Computed values

| compound | space group | case | functional | remark | result | measured |
|---|---|---|---|---|---|---|
| tetragonal triuranium silicide | - | (101) facet, 9.7 Å thin film | r²SCAN+D3(BJ)-ATM | - | calculated bandgap energy 0.0 eV | bulk U3Si (I4/mcm): band gap 0 eV (metallic, no gap) |
| Y4RuNi3 | P4/mmm | (110) surface, 9.5 Å film | PET-OMat-S (machine-learned potential) | - | surface energy γ 1.1 J/m2 | - |
| Ag<sub>6</sub>RbCsTe<sub>4</sub> | C2/m, monoclinic | - | HISS | - | average electron effective mass 0.65 m₀ | - |
| GaLaSe<sub>2</sub> | Cmcm, orthorhombic | - | hybrid DFT (HSE06) | - | density of states within about 0.2 eV of the Fermi energy 0.091 states/eV per atom | - |
| Mo<sub>2</sub>Ta<sub>2</sub>Se<sub>5</sub>Te<sub>3</sub> | P3m1, trigonal | I<sub>Te</sub> defect (site 1 of 3), 1 of 9 replaced | rVV10 | - | substitutional energy -0.6 eV | - |
| TaLa<sub>2</sub>N<sub>3</sub>O | Immm, orthorhombic | neutral V<sub>Ta</sub> defect, 35-atom simulation cell | hybrid DFT (HSE06) | - | calculated largest gap near E<sub>F</sub> 0.562 eV; calculated E<sub>gap</sub> (HOMO-LUMO) 0.152 eV; total spin moment m<sub>s</sub> of the cell 1 Bohr magnetons; maximum atom-resolved spin moment 0.749 Bohr magnetons | - |
| Sc<sub>3</sub>Y<sub>5</sub>As<sub>4</sub>P<sub>4</sub> | C2/m, monoclinic | - | DFT (r2SCAN) | - | K<sub>0</sub> 88 GPa | - |
| GaCu<sub>3</sub>La<sub>2</sub>Ge<sub>4</sub> | P-4m2, tetragonal | neutral Cu<sub>Ge</sub> defect (site 1 of 3), 30-atom simulation cell | DFT-PBEsol | - | density of states within about 0.4 eV of the Fermi energy 0.308 states/eV per atom | - |
| VCrCsCl<sub>6</sub> | P312, trigonal | neutral v<sub>Cl</sub> defect, 27-atom supercell, referenced to the pure elements | DFT-PBEsol | - | E<sub>f</sub> 2.9 eV | - |
| NbCa<sub>2</sub>N<sub>3</sub> | C2/c, monoclinic | - | DFT (r2SCAN) | - | calculated direct gap E<sub>g</sub>,dir 1.872 eV | - |
| HfSTe | - | freestanding sheet | GAM | - | E<sub>vac</sub> − E<sub>F</sub> 4.8 eV | - |
| CsVSSe2 | P-1 | - | PET-OMat-S (machine-learned potential) | - | mean atomic volume 31 Å^3/atom | - |
| Ba2Sr4Bi3O2 | I4/mmm | - | HSEsol | - | calculated bandgap energy 0.0 eV | - |
| La3Fe2N3P2 | I4/mmm | - | DFT-PBEsol | - | lowest zone-center optical phonon frequency (negative if imaginary) 89.77 cm-1 | - |
| calcium dioxide | Immm, orthorhombic | (001) facet, 6.8 Å thin film | HSEsol | - | conduction band minimum below the vacuum level 1.0 eV | - |
| Sn<sub>3</sub>HfSe<sub>8</sub> | P-1, triclinic | S<sub>Se</sub> defect (site 1 of 4), 1 of 16 replaced | SevenNet-l3i5+D3(BJ) (machine-learned potential) | - | substitutional energy -0.4 eV | - |
| NiCo<sub>2</sub>Ir | P-6m2, hexagonal | - | DFT (r2SCAN) | - | density of states within about 0.2 eV of the Fermi energy 0.776 states/eV per atom; avg. Fermi velocity v<sub>F</sub> 3.718 10⁵ m/s; DOS spin polarization near E<sub>F</sub> -56.80 %; maximum atom-resolved spin moment 2.047 Bohr magnetons | - |
| BiPbO<sub>2</sub>F | P2<sub>1</sub>/m, monoclinic | (100) facet, 12.3 Å thin film | DFT (LDA) | - | conduction band minimum below the vacuum level 3.2 eV | - |
| GaZnMg<sub>4</sub> | P4/mmm, tetragonal | (110) facet, 9.2 Å thin film | vdW-DF-C09 | - | E<sub>vac</sub> − E<sub>F</sub> 3.4 eV | - |
| Zr3IrNi2Zn3 | P-62m | (10-10) surface, 6.1 Å film | DFT (r2SCAN) | - | density of states within about 0.2 eV of the Fermi energy 0.956 states/eV per atom | - |
| GaIr<sub>5</sub>Mg<sub>2</sub>B<sub>2</sub> | P4/mbm, tetragonal | Al<sub>Ga</sub> defect, 1 of 4 replaced | DFT (r2SCAN) | doubtful | density of states within about 0.4 eV of the Fermi energy 0.267 states/eV per atom | - |
| TiZr<sub>6</sub>C<sub>7</sub> | R-3m, rhombohedral | neutral N<sub>i</sub> defect, 42-atom simulation cell | SG4 | - | density of states within about 0.4 eV of the Fermi energy 0.216 states/eV per atom | - |
| Al<sub>2</sub>InAs<sub>3</sub> | Pmn2<sub>1</sub>, orthorhombic | Pb<sub>In</sub> defect, 1 of 4 replaced | DFT (LDA) | doubtful: it includes the strain energy of another functional's geometry | substitutional energy 1.3 eV | - |
| NiTeS | P3m1 | sheet, 1 layer | LDA (VWN) | - | density of states within about 0.2 eV of the Fermi energy 0.652 states/eV per atom | - |